First-principles data

hydroxylated monoclinic HfO2(-111), with 2.3 terminal OH, 2.3 bridging OH and 2.3 H2O per nm², one impact of a neutral 50 eV Ar atom, incident along the normal, aimed at a point 0.1 Å from the highest Hf atom, on a line that passes 1.78 Å from O 1.0 Å below the top and 0.10 Å from Hf 2.1 Å below the top, slab at 0 K, at the moment of the greatest force on the projectile; PBEsol on r²SCAN geometries (remark: not checked against measurements; the pseudopotentials make the closest collision's repulsion too high; one trajectory, not a mean); potential energy with respect to the substrate at rest and the projectile at infinite separation: 39.43 eV
amorphous In-Ga-Zn oxide (In:Ga:Zn = 1:2:1), O atom (neighbours Ga at 1.80 Å (which has 5 O), In at 2.13 Å (5 O), In at 2.25 Å (4 O); 3.41 Å from the defect) at an O vacancy with one H 3.9 Å away (charge -1; as H on metal; the missing O was bonded to 2 Ga and 1 Zn; the metals nearest to the vacant site are Ga at 1.3 Å, Ga at 2.1 Å, In at 2.1 Å, Ga at 3.3 Å and Ga at 3.4 Å); LAK ΔSCF on r²SCAN geometries (remark: not checked against measurements; a learned potential made the glass; metals trap two of the electrons, and in HSE06 such forms are almost never as stable as charge +1; without the cell's charged background, about 0.2 eV higher per unit of positive charge); ΔBE(O 1s) relative to the O mean in the defect-free film: -1.03 eV
single Zn adatom at a triangular-microfacet step edge (B step) on the (111) face of Au; transition-state theory on RPBE with r²SCAN+rVV10's prefactor (remark: the same calculation in r2SCAN+rVV10 missed its lab check on barriers; only a scale, as the barrier is under 3 kT); single-path rate of terrace migration by hopping at 100 °C: 9.7e+10 s⁻¹; single-path rate of terrace migration by hopping at 250 °C: 2.3e+11 s⁻¹; single-path rate of terrace migration by hopping at 400 °C: 3.7e+11 s⁻¹
non-crystalline In–Ga–Zn oxide with [In]:[Ga]:[Zn] = 2:1:3, O atom (bonded to 3 In; 3.85 Å from the defect) at interstitial H (charge +1; as a hydroxyl; nearest metals In at 2.6 Å, Ga at 2.6 Å, In at 2.7 Å, In at 3.1 Å and In at 3.2 Å); r2SCAN (remark: such values missed their lab check; a learned potential made the glass; includes a lasting rearrangement of the glass); NQCC C_Q for ¹⁷O: 5.61 MHz; quadrupole asymmetry parameter η: 0.29